First-principles data

Cu2Zr2GeSiAs2 in P-4m2 by r2SCAN meta-GGA -> density of states at the Fermi energy 0.15 per eV per atom
LaZn11Al in C2/m by r2SCAN meta-GGA -> density of states at the Fermi energy 0.22 per eV per atom
WPt6Ga in P4/mmm by r2SCAN meta-GGA -> density of states at the Fermi energy 0.58 per eV per atom
Zn4Au3Mn in C2/m by r2SCAN meta-GGA -> density of states at the Fermi energy 0.27 per eV per atom
MnFe2Sb in Fm-3m by r2SCAN meta-GGA -> density of states at the Fermi energy 0.67 per eV per atom
Y6Mg3Zn in P21/m by r2SCAN meta-GGA -> density of states at the Fermi energy 0.94 per eV per atom
Sc3ZnC2 in P63/mmc by r2SCAN meta-GGA -> density of states at the Fermi energy 0.58 per eV per atom
Nb2Ta4Ti5 in P-1 by r2SCAN meta-GGA -> density of states at the Fermi energy 1.41 per eV per atom
AlZnPdNi in P4mm by r2SCAN meta-GGA -> density of states at the Fermi energy 0.41 per eV per atom
Mn2Cu3Sr4O4Se4 in C222 by r2SCAN meta-GGA -> density of states at the Fermi energy 0.066 per eV per atom
Ni5Si in Cm by r2SCAN meta-GGA -> density of states at the Fermi energy 1.10 per eV per atom
In12Ag7Sr2 in P-6 by r2SCAN meta-GGA -> density of states at the Fermi energy 0.37 per eV per atom
InAu2PdBa8 in P2/m by r2SCAN meta-GGA -> density of states at the Fermi energy 0.97 per eV per atom
Ir2O2F3 in C2/c by r2SCAN meta-GGA -> density of states at the Fermi energy 0.34 per eV per atom
Ti8AlBi2 in C2/m by r2SCAN meta-GGA -> density of states at the Fermi energy 0.52 per eV per atom
Sc4NiCu2Ga in R-3m by r2SCAN meta-GGA -> density of states at the Fermi energy 0.71 per eV per atom
V5Se4 in C2/m by r2SCAN meta-GGA -> density of states at the Fermi energy 0.024 per eV per atom
BiPd6Mg in P4/mmm by r2SCAN meta-GGA -> density of states at the Fermi energy 0.52 per eV per atom
Cr3Se8 in R-3 by r2SCAN meta-GGA -> density of states at the Fermi energy 0.026 per eV per atom
Zr5Sc5Sb6 in Amm2 by r2SCAN meta-GGA -> density of states at the Fermi energy 0.50 per eV per atom
Pt2Zr2Ge in P4/mbm by r2SCAN meta-GGA -> density of states at the Fermi energy 0.40 per eV per atom
TaPd2Cu2 in C2/m by r2SCAN meta-GGA -> density of states at the Fermi energy 0.28 per eV per atom
U2MnN3 in Immm by r2SCAN meta-GGA -> density of states at the Fermi energy 0.53 per eV per atom
Ga3Zn4CuSr2 in P-4m2 by r2SCAN meta-GGA -> density of states at the Fermi energy 0.40 per eV per atom
GeAsTe3 in P2_1/m by r2SCAN+rVV10 -> density of states at the Fermi energy 0.35 per eV per atom
NpPtRb2O6 in I4/mmm by r2SCAN meta-GGA -> density of states at the Fermi energy 0.23 per eV per atom
GaAg5 in C2/m by r2SCAN meta-GGA -> density of states at the Fermi energy 0.28 per eV per atom
Ga2Mn2Si in P-3m1 by r2SCAN meta-GGA -> density of states at the Fermi energy 0.42 per eV per atom
La3Pd8Zn in R3m by r2SCAN meta-GGA -> density of states at the Fermi energy 0.38 per eV per atom
filled skutterudite Fe4PrAs12 by r2SCAN meta-GGA -> density of states at the Fermi energy 0.33 per eV per atom
ZnCoHf2 in P4/mmm by r2SCAN meta-GGA -> density of states at the Fermi energy 0.81 per eV per atom
Al5Ag5SrBa in Amm2 by r2SCAN meta-GGA -> density of states at the Fermi energy 0.35 per eV per atom